DFT results

- SrMg₂V₂O₈ (R3m): r²SCAN (remark: doubtful: the cell and its end members may not have kept one structure) energy of mixing from Sr3V2O8 and Mg3V2O8 in the R-3m structure 135 meV/atom